According to ωB97M-V/SMD//B3LYP-D4, the aqueous cleavage of the Ge-F bond of [GeF5-F]²⁻ by water (helped by HF) (3 further explicit waters, etchant at 1 mol/L, dissociative path) (remark: this method missed its lab check; continuum solvation is poor at so high a charge) has a Gibbs energy barrier at 25 °C (largest rise from the reactants or any minimum reached first) of 82.6 kJ/mol, a log10 of the Eyring rate per bond in s⁻¹ (25 °C, 1 mol/L of etchant) of -1.7 and a log10 of the second-order Eyring rate constant per bond in L mol⁻¹ s⁻¹ (25 °C, dilute limit) of -1.7.
According to B2GP-PLYP-D3(BJ)//ωB97X-D3(BJ), gaseous In(OH) (name: hydroxoindium) (remark: not checked against measurements) has a vertical ionization energy of 9.22 eV and an adiabatic ionization energy of 9.15 eV.
According to DFT (LDA), the polar Pca2₁ phase of HfO2 with 6.25 cat.% Y and compensating vacancies on 1.56% of O sites ((001) film at -3% biaxial strain, one quasi-random Hf30Y2O63 cell, single domain, axis 1 the long one and 3 along the polarization as counted from fluorite) (remark: not checked against measurements) has an elastic constant C44 of 93 GPa, an elastic constant C55 of 100 GPa and an elastic constant C66 of 147 GPa.
At the optB88-vdW//r²SCAN+rVV10 level, the reaction [C4H9O3P]H* + MoCl5 → [C4H9O3P]MoCl4* + HCl at a full inhibitor layer of butylphosphonic acid (bound by BuPO3H2 → PC4H10O3* + ½ H2; 5.6 per nm²), less one molecule per cell, on clean TiN(100) surface (1.78 nm² cell) (remark: not checked against measurements; an unconfirmed saddle; the adsorbed precursor is ionized, so this holds only at about one per cell) shows an activation barrier (from the adsorbed state) of 1.24 eV.
At the DFT (PBEsol) level, the Σ7 (321)[-111] symmetric tilt grain boundary in fcc Cu (remark: the same calculation in r2SCAN missed its lab check) shows a grain boundary energy of 0.993 J/m².
According to r²SCAN+rVV10, the etch step (*O)(*Si)(*SiF)SiF + HF(g) → (*O)(*Si)SiF2 + *SiHF (HF breaking the Si-Si dimer bond; O inserted in one of its back bonds) on fluorine-passivated Si(100)-2×1 surface with one fluorine atom on each dimer atom (1.18 nm² cell) (remark: its k-points omit Γ, so the gap may be too wide) has a calculated gap of the thin slab with its surface states (before the step) of 1.66 eV, a calculated gap of the thin slab with its surface states (at the transition state) of 1.63 eV and a calculated gap of the thin slab with its surface states (with the products adsorbed) of 1.66 eV.
At the RPBE on r²SCAN+rVV10 geometries level, one Li atom on free-standing pristine graphene (remark: not checked against measurements) shows a barrier to pass through the sheet from where it lands of 7.66 eV.
According to r²SCAN+rVV10, Gd,Ge-codoped polar orthorhombic (Pca2_1) ZrO2 with Gd on 6.25% and Ge on 3.12% of the cation sites and compensating vacancies on 1.56% of the O sites (stress-free, one quasi-random Zr29Gd2GeO63 cell, uniform polarization reversal with the polar and spacer layers swapping roles) (remark: not checked against measurements) has a switching barrier of 30.0 meV per formula unit, an energy of the reversed state relative to the start, with the dopants left in place of 23.2 meV per formula unit and a spontaneous polarization (half the charge switched along c) of 44.8 μC/cm².
According to HSE06 on r²SCAN geometries, a Zn atom (bonded to 4 O; 3.51 Å from the defect) at interstitial H (charge -1; as H on metal; nearest metals Zn at 1.7 Å, In at 1.9 Å, Ga at 2.9 Å, In at 3.1 Å and Ga at 3.5 Å) in a-InGaZnO4 (cooling rate 270 K/ps) (remark: such values missed their lab check; a learned potential made the glass; usually not the lowest form at this charge; includes a lasting rearrangement of the glass) has a quadrupole coupling C_Q of ⁶⁷Zn of 19.4 MHz.
According to r²SCAN+rVV10, the polar Pca2₁ phase of Hf0.5Zr0.5O2 with 12.5 cat.% Y and compensating vacancies on 3.12% of O sites ((001) film at -2% biaxial strain, one quasi-random Hf14Zr14Y4O62 cell, single domain, axis 1 the long one and 3 along the polarization as counted from fluorite) (remark: not checked against measurements) has a piezoelectric constant e33 of -0.25 C/m², a piezoelectric constant e31 of 0.55 C/m², a piezoelectric constant e32 of -1.46 C/m², a piezoelectric constant e15 of 0.40 C/m² and a piezoelectric constant e24 of 0.90 C/m².
According to rev-vdW-DF2 on r²SCAN+rVV10 geometries, the reaction Hf-O + NH3 → Hf-NH2 + H-O of one molecule with one Hf-O bond in HfO2 with an amorphous structure (at one 2.2 Å bond picked as typical, with the attacked Hf bonded to 6 O, and the leaving O to 4 Hf at angles of 99°, 102° and 105° to the bond) (remark: barely checked against measurements; a learned potential made the glass; other bonds change too; probably about 0.2 eV too low, to judge by coupled cluster on molecules; the search is unsure in glasses with a metal; includes the molecule's move from another atom, where it may react more easily; the attacked bond doesn't fully break) has an activation barrier (from the molecule's lowest state beside the bond) of 2.89 eV.
At the ωB97M-V//r²SCAN+rVV10 level, the reaction O-H* + Si(OMe)4 → O-Si(OMe)3* + MeOH (first ligand exchange) on amorphous SiO2 with 4.1 OH/nm² (1.45 nm² cell) (remark: not checked against measurements; one patch of a glass that a learned potential made) shows an adsorption energy before reaction (negative if bound) of -1.28 eV, a reaction energy (from the separated reactants to the separated products) of -0.56 eV, a reaction energy (from the separated reactants to the separated products, at the best site found) of -0.94 eV, a reaction energy (from the separated reactants to the adsorbed products, before desorption) of -0.91 eV and a desorption energy of the gaseous product of 0.35 eV.